{"formula": "aqueous cleavage of the Ge-O bond of Ge(GeH3)3-OH (a cluster model of germanium) by OH⁻", "case": "3 further explicit waters, etchant at 1 mol/L, associative path", "xc": "LC-ωPBE-D3(BJ)/SMD//B3LYP-D4", "remark": "this method missed its lab check; the change with temperature is unreliable; rough, as its top isn't a saddle", "decadic logarithm of the Eyring–Polanyi rate per bond in s⁻¹ at 80 °C with etchant at 1 mol dm⁻³": 5.3}
{"formula": "amorphous Al₂O₃ layer between (001)-oriented TaN electrodes with an additional 4.8 oxygen atoms per square nanometre", "case": "Al atom (bonded to 5 O at 1.90 to 1.97 Å and 1 F at 1.91 Å; bonded to the added F; 4.0 Å into the amorphous Al2O3 from the electrode's outer plane) at F on O's site (2.1 Å into the amorphous Al2O3 from the electrode's outer plane) in a stack", "xc": "r2SCAN ΔSCF", "remark": "atoms' shifts narrowly missed their lab check; one small model of the interface; the stack has a lower, rebuilt form; the shift's zero is unsure by a few tenths of an eV; the frozen core made Al's shifts 12% off in test molecules", "Al 2p XPS chemical shift from the mean binding energy 3–5.5 Å from the metal electrode in defect-free amorphous Al₂O₃ [eV]": 0.72}
{"formula": "low quartz (SiO₂)", "case": "nearest-neighbor S_{O}–B_{Si} pair, charge +2, spin 1/2, about C1 symmetry, nucleus: Si with 3 O at 1.58 to 1.60 Å and 1 S at 2.36 Å, 2.36 Å from the atom with the most spin", "xc": "PBEsol on HSE06 geometries", "remark": "the isotropic part lacks core polarization", "isotropic part of the ²⁹Si hyperfine tensor [MHz]": 19.1, "axial component b of the ²⁹Si hyperfine tensor (A∥ = a + 2b) [MHz]": 0.62}
{"formula": "monolayer MoS₂ with an areal density of 1.4 nm⁻² of Cl substituted on the S sublattice", "case": "recoil ejection of MoCl from the surface, kick along the outward normal to the group MoCl as a whole with ligands that it shared with its neighbours, which has 5 Mo-S and 2 Cl-Mo bonds to the surface and whose Mo lies 1.77 Å below the highest atom, 1.40 nm² cell at 0 K, one trajectory after a recoil of 15.32 eV", "xc": "r2SCAN molecular dynamics", "sum of the sphere-projected local magnetic moments on the MoCl at 12.62 fs [μ_B]": 0.00, "sum of the sphere-projected local magnetic moments on the MoCl at 24.62 fs [μ_B]": 1.16, "sum of the sphere-projected local magnetic moments on the MoCl at 42.08 fs [μ_B]": 2.44, "sum of the sphere-projected local magnetic moments on the MoCl at 60.36 fs [μ_B]": 2.71, "sum of the sphere-projected local magnetic moments on the MoCl at 78.56 fs [μ_B]": 2.53, "sum of the sphere-projected local magnetic moments on the MoCl at 96.86 fs [μ_B]": 2.50}
{"formula": "monoclinic Ga₂O₃", "case": "point defect Re_{Ga}, on the Ga site with 4 O neighbours at a mean 1.84 Å, net spin 0 μB at charge +4 and 1 μB at charge +3, in a metastable form at charge +3", "xc": "DD-r2SCAN", "remark": "such values missed their lab check", "relaxation energy in charge state +4, from the equilibrium geometry of charge state +3 [eV]": 1.35, "relaxation energy in charge state +3, from the equilibrium geometry of charge state +4 [eV]": 1.73}
{"formula": "rock-salt MgO", "case": "nearest-neighbor Ti_{Mg}–Ga_{Mg} pair, charge -1, spin 1, about C2v symmetry, nucleus: Ti with 6 O at 2.16 to 2.28 Å, part of the defect and with the most spin", "xc": "DFT-HSE06", "atomic spin population (Voronoi partitioning) [electrons]": 1.688, "local s-channel spin population (PAW-sphere projection) [electrons]": 0.010, "p-projected spin magnetization within the atom's PAW sphere [electrons]": 0.012, "d-orbital spin population in the atom's PAW sphere [electrons]": 1.573}
{"formula": "W2C", "sg": "P-31m", "case": "Na migration by the vacancy mechanism, on W's site, paired with a vacancy of W, rich limits set by the pure elements or spontaneous vacancies, ignoring other compounds", "xc": "DFT-r2SCAN", "remark": "this method missed its lab check; diffusion in real samples may be far faster", "activation energy of diffusion with equilibrium vacancies, W-rich [eV]": 4.58, "activation energy of diffusion with equilibrium vacancies, C-rich [eV]": 4.54}
{"formula": "B solute at the Σ5(210)[001] STGB in fcc Au", "case": "one solute atom per 0.76 nm²", "xc": "DFT-PBEsol", "remark": "only its sign in r2SCAN was checked against measurements", "Rice-Wang change in work of separation per solute atom, solute left in its as-cleaved position (negative if embrittling) [eV]": 0.29}
{"formula": "amorphous In-Ga-Zn-O (In:Ga:Zn = 1:4:1)", "case": "O atom (neighbours Ga at 1.85 Å (which has 4 O), Zn at 1.98 Å (4 O), In at 2.11 Å (6 O); 2.54 Å from the defect) at an O vacancy holding one H (charge +1; as H on metal; the missing O was bonded to 2 Ga and 1 Zn; nearest metals Ga at 1.9 Å, Ga at 1.9 Å, Zn at 2.3 Å, Zn at 3.6 Å and Zn at 3.7 Å)", "xc": "LAK on r2SCAN geometries", "remark": "such values missed their lab check; a learned potential made the glass", "¹⁷O C_Q [MHz]": 4.47, "electric-field-gradient (EFG) asymmetry η": 0.84}
{"formula": "reaction H2O* + O* → 2 OH* on Si-terminated HfSi(210) (axes b < c < a)", "xc": "rev-vdW-DF2", "remark": "this method missed its lab check", "activation energy Ea (reference: reactants adsorbed separately) [eV]": 0.46}
{"formula": "HfZrO4", "sg": "Pc", "case": "W on Hf's site next to interstitial H, polar orthorhombic phase, Hf and Zr in alternate (001) planes, charge 0, spin 1/2, about C1 symmetry, nucleus: O with 1 W at 2.12 Å, 2 Zr at 2.16 to 2.30 Å and 1 Hf at 2.26 Å, 2.12 Å from the atom with the most spin", "xc": "r2SCAN on HSE06 geometries", "atomic spin population (Voronoi partitioning) [electrons]": 0.036}
{"formula": "the aqueous cleavage of the Ge-O bond of GeH(SiH3)2-OH (a cluster model of SiGe) by H3PO4", "case": "3 further explicit waters, etchant at 1 mol/L, associative path", "xc": "ωB97M-V/C-PCM//B3LYP-D4", "remark": "this method missed its lab check; no saddle was found, so a constrained structure stands in for it", "G(TS2) − G(separated reactants) for the Ge–O bond-breaking step at 25 °C [kJ mol⁻¹]": 3.8}
{"formula": "amorphous InGaZnO4", "case": "O atom (bonded to 2 Ga and 2 Zn; 3.35 Å from the defect) at an O vacancy with one H 2.7 Å away (charge -1; as H on metal; the missing O was bonded to 1 In and 3 Zn; the metals nearest to the vacant site are In at 1.4 Å, Zn at 2.2 Å, Zn at 2.4 Å, Zn at 3.0 Å and In at 3.2 Å)", "xc": "HSE06 on r2SCAN geometries", "remark": "such values missed their lab check; a learned potential made the glass; metals trap two of the electrons, and in HSE06 such forms are almost never as stable as charge +1; includes a lasting rearrangement of the glass; the sign means little, as η is near 1", "¹⁷O C_Q [MHz]": -4.48}
{"formula": "gaseous BCl(OH2)", "case": "name: aquachloroboron", "xc": "binary-encounter-Bethe (BEB) theory on G0W0 levels//ωB97X-D3(BJ)", "remark": "not checked against measurements", "total electron-impact ionization cross section at 12 eV [Å²]": 0.185, "total electron-impact ionization cross section at 15 eV [Å²]": 0.859, "total electron-impact ionization cross section at 20 eV [Å²]": 2.55, "total electron-impact ionization cross section at 30 eV [Å²]": 5.03, "total electron-impact ionization cross section at 50 eV [Å²]": 7.13, "total electron-impact ionization cross section at 70 eV [Å²]": 7.61}
{"formula": "amorphous In-Ga-Zn-O (In:Ga:Zn = 1:1:2)", "case": "Zn atom (neighbours O at 2.00, 2.07, 2.15 and 2.34 Å; H at 1.64 Å; nearest metal In at 3.02 Å; 1.64 Å from the defect) at an O vacancy holding one H (charge -1; as H on metal; the missing O was bonded to 1 In and 3 Zn; nearest metals Zn at 1.7 Å, In at 1.8 Å, Zn at 2.2 Å, Zn at 2.5 Å and Zn at 3.5 Å)", "xc": "HSE06 on r2SCAN geometries", "remark": "such values missed their lab check; a learned potential made the glass; it may ionize in a larger cell; metals trap two of the electrons, and in HSE06 such forms are almost never as stable as charge +1", "⁶⁷Zn quadrupolar coupling constant C_Q [MHz]": -19.5, "electric-field-gradient (EFG) asymmetry η": 0.38}
{"formula": "3C-SiC(001)-2×1, otherwise covered with H", "case": "reaction SiCl4(g) → SiCl3* + Cl* (dissociative adsorption) at the two atoms of one dimer (bare Si and bare Si), 1.52 nm² cell", "xc": "rev-vdW-DF2//r2SCAN+rVV10", "remark": "r2SCAN+rVV10 missed its lab check on barriers", "forward reaction barrier from the adsorbed state [eV]": 0.17, "ΔE‡ measured from the infinitely separated reactants [eV]": -0.23, "activation energy of the reverse reaction [eV]": 2.40, "overall barrier height, largest energy difference between any state and a later, higher one [eV]": 0.17}
{"formula": "WN", "sg": "Pm-3m", "case": "Ar migration by the interstitial mechanism, at rest Ar takes a site of N and pushes that atom out", "xc": "r2SCAN+rVV10 + harmonic transition-state theory on rescaled r2SCAN geometries and vibrations", "remark": "not checked against measurements; the lowest interstitial has a host atom off its site, which may take a high barrier to reach; in the undisturbed crystal it would dissolve less, bind to vacancies much more strongly and perhaps move faster; the small cell strains the interstitial, raising its energy; one saddle of the network is mostly a move of host atoms, with an assumed prefactor; a lower path may have been missed; most of the impurity would be trapped at vacancies, so a measured diffusivity would be lower; reaching this path from the most stable site may cost more", "log₁₀ D (D in m²/s) at 100 °C": -58.7, "log₁₀ D (D in m²/s) at 400 °C": -36.0, "log₁₀ D (D in m²/s) at 800 °C": -25.4, "activation energy for diffusion from the Arrhenius slope at 400 °C [eV]": 3.77, "log₁₀[D₀/(m² s⁻¹)] at 400 °C": -7.7}
{"formula": "amorphous ZrO₂ film on amorphous Al₂O₃", "case": "O atom (bonded to 3 Zr at 2.02 to 2.65 Å; 5.3 Å from the defect's centre; 5.2 Å into the amorphous ZrO2 from the other interface) at an O vacancy (charge +2; 1.8 Å into the amorphous ZrO2 from the interface) in a stack", "xc": "PBEsol ΔSCF on HSE06 geometries", "remark": "atoms' shifts narrowly missed their lab check; one small model of the interface; includes a wider rearrangement of the stack", "defect-induced shift in the O 1s binding energy of the same atom [eV]": 0.49, "ΔEB^initial(O 1s) vs. the same atom without the defect [eV]": 0.52, "core-hole screening contribution to the O 1s shift with respect to the same atom in the absence of the defect [eV]": -0.03}
{"formula": "the reaction Rh(EtCp)(chd)* → Rh(cyclo[C(CHCH3)CHCHCHCH])(chd)* + H* on Rh(211) precovered with 1.1 (EtCp) per nm²", "case": "1.78 nm² cell, chd: 1,3-cyclohexadiene", "xc": "r2SCAN+rVV10//rev-vdW-DF2", "remark": "the same calculation in rev-vdW-DF2 missed its lab check on clean surfaces' barriers; DFT didn't follow the whole path; the slab's lower magnetic state isn't used", "saddle-point energy with respect to the gaseous reactant [eV]": -3.17}
{"formula": "2H-WSe2 (P63/mmc) with N on 1% of the Se sites (3.2×10²⁰ cm⁻³)", "case": "bulk layered crystal, periodic array of neutral dopants, at the undoped r2SCAN+rVV10 lattice, no spin-orbit coupling", "xc": "LAK on r2SCAN+rVV10 geometries", "remark": "not checked against measurements; its carriers are neither clearly free nor bound", "total magnetic moment per dopant [μ_B]": 0.89, "local magnetization on N [μ_B]": 0.13, "local magnetic moment on the neighbors of N [μ_B]": 0.06}
{"formula": "fully strained Al₀.₂₅Ga₀.₇₅N epilayer on GaN(0001)", "case": "Ga atom (bonded to 3 N at 1.95 to 2.00 Å; 1.9 Å from the defect's centre; 6.1 Å into the GaN from the interface at the Ga face (0001) of GaN) at an N vacancy (charge 0; spin moment 1 μB; 6.2 Å into the GaN from the interface at the N face (000-1) of GaN) in a stack", "xc": "PBEsol ΔSCF on HSE06 geometries", "remark": "atoms' shifts narrowly missed their lab check; one small model of the interface; the alloy is an ordered stand-in; the mean of any spin-split line", "shift in the gallium 2p core-electron binding energy from its mean inside the pristine GaN [eV]": -0.22}
{"formula": "rhombohedral perovskite LaAlO₃", "case": "nearest-neighbor Sr_{La}–N_{O} pair, charge +2, C1 symmetry, atom: the defect's N, with 2 O, 1 Al, 1 La and 1 Sr as neighbours", "xc": "DFT-r2SCAN", "largest principal self-force constant with all other atoms frozen [eV/Å²]": 27.9, "on-site force constant along the intermediate principal axis (all other atoms fixed) [eV/Å²]": 21.0, "on-site force constant along the softest direction (all other atoms fixed) [eV/Å²]": 14.4}
{"formula": "amorphous In-Ga-Zn-O (In:Ga:Zn = 1:1:4)", "case": "Zn atom (with a share of the trapped electrons; neighbours O at 1.97, 2.05 and 2.07 Å; nearest metal Zn at 2.50 Å; 1.58 Å from the defect) at an O vacancy with one H 2.9 Å away (charge -1; as H on metal; the missing O was bonded to 4 Zn; the metals nearest to the vacant site are Zn at 1.1 Å, Zn at 1.6 Å, Zn at 2.2 Å, Zn at 3.2 Å and Zn at 3.3 Å)", "xc": "LAK on r2SCAN geometries", "remark": "such values missed their lab check; a learned potential made the glass; metals trap two of the electrons, and in HSE06 such forms are almost never as stable as charge +1; includes a lasting rearrangement of the glass", "⁶⁷Zn quadrupolar coupling constant C_Q [MHz]": -12.3, "electric-field-gradient (EFG) asymmetry η": 0.09}
{"formula": "oxygen-assisted abstraction H₂O₂* + O* → OOH* + OH* on Mo(110) precovered with 10.7 O per nm²", "case": "1.12 nm² cell", "xc": "optB88-vdW//rev-vdW-DF2", "remark": "not checked against measurements; an adsorbed state may be short-lived; a bond is so stretched that an adsorbate may be little more than its pieces; a pose with a barely broken bond is lower; includes a transfer of charge that depends on the cell, and is probably overstated; the layer has a lower arrangement that the search missed", "reaction energy at infinite separation of the adsorbed species [eV]": -0.64}
{"formula": "ZrSiO4", "sg": "I41/amd", "case": "Y on Zr's site next to interstitial H, charge -1, spin 1/2, about C1 symmetry, nucleus: O with 1 Si at 1.61 Å and 2 Zr at 2.18 to 2.20 Å, 2.2 Å from the atom with the most spin", "xc": "DFT-HSE06", "remark": "this charge is never the stable one; the sign means little, as η is near 1", "¹⁷O nuclear quadrupole coupling e²Qq/h [MHz]": -2.72, "EFG asymmetry (Vxx − Vyy)/Vzz": 0.91}
{"formula": "Si(111) surface with each topmost Si atom capped by a single OH", "case": "etch step (*Si)3Si(OH) + HF(g) + H2O(g) → (*Si)2SiF(OH) + *SiH + H2O(g) (HF breaking the Si-Si back bond, with H2O as the proton's relay), 1.15 nm² cell", "xc": "rev-vdW-DF2//r2SCAN+rVV10", "remark": "r2SCAN+rVV10 missed its lab check on barriers; a higher saddle may lie on the way", "ΔE‡ relative to the adsorbed reactants [eV]": 1.91, "transition-state energy minus the sum of the isolated reactant energies [eV]": 0.20, "Ea,rev (from adsorbed products) [eV]": 1.44}
{"formula": "reaction 3/2 Ti(N(CH3)2)2Cl2(g) + 5 Al(C2H5)3(g) → TiAl(s) + 3 Al(N(CH3)2)(C2H5)2(g) + Al(C2H5)2Cl(g) + 1/2 TiCl4(g) + 7/2 C2H4(g) + 7/2 C2H6(g)", "xc": "r2SCAN+rVV10//rev-vdW-DF2", "remark": "this method missed its lab check, putting depositions too far uphill", "ZPE-uncorrected reaction energy (electronic energies only) [eV]": 0.80, "ΔG_rxn (200 °C, each gas at 1 bar) [eV]": -2.08, "ΔG_rxn (300 °C, each gas at 1 bar) [eV]": -2.65, "ΔG_rxn (400 °C, each gas at 1 bar) [eV]": -3.20}
{"formula": "elementary step Al(CH₃)₃* → Al(CH₃)₂* + CH₃* over the Al termination of RuAl(100) in the presence of preadsorbed fluorine (13.0 atoms/nm²)", "case": "1.07 nm² cell", "xc": "RPBE//rev-vdW-DF2", "remark": "the surface itself rearranges; the layer rearranges into a higher form than its reference, and a lower one may exist; any barrier to entering the layer is left out; an earlier saddle may be higher", "saddle-point energy with respect to the gaseous reactant [eV]": 0.31}
{"formula": "(0001) surface of β-Si₃N₄ terminated by NH₂ (6.0 nm⁻²) and NH (6.0 nm⁻²)", "case": "etch step (*N)2(*NH)SiCl + HCl(g) → (*N)(*NH)SiCl2 + *NH (HCl breaking the Si-N back bond (to *N)), 1.50 nm² cell", "xc": "HSE06-D3(BJ)//r2SCAN+rVV10", "remark": "not checked against measurements; a proton is already shared or passed in the adsorbed state", "adsorption energy E_ads before reaction (negative = exothermic) [eV]": -1.15}
{"formula": "m-ZrO₂", "case": "nearest-neighbor N_{O}–Ge_{Zr} pair, charge +4, at a 3-fold site of O, C1 symmetry, local vibrational mode: the 2nd highest of 2, mainly a stretch of O-N", "xc": "DFT-r2SCAN", "remark": "its lab check passed, but had no case like this", "harmonic ¹⁴N → ¹⁵N isotope shift for the defect N atom [cm-1]": -22.0, "¹⁶O → ¹⁸O isotope shift of the harmonic frequency for an O atom 1.35 Å from the defect N atom [cm-1]": -17.1}
{"formula": "chlorinated monoclinic HfO₂(-111), with 2.3 terminal Cl and 6.9 bridging Cl per nm²", "case": "C atom (bonded to H and 2 O) of intact adsorbed HCOOH, coverage 0.76 per nm²", "xc": "HSE06 ΔSCF on r2SCAN+rVV10 geometries", "remark": "its lab check passed, but had no case like this; less sure, as electrons probably drifted into a level that the hole pulls down", "C 1s core-level binding energy (CLBE, from the surface's pre-adsorption vacuum level, aligned to one measured peak) [eV]": 295.70}
{"formula": "a 5-layer stack of WS2 in AbA CaC AbA BaB AcA stacking", "case": "sites lettered from the bottom, anions in capitals", "xc": "rev-vdW-DF2", "remark": "not checked against measurements; this method probably binds layers somewhat too strongly", "Eb per interface [meV Å⁻²]": 22.62}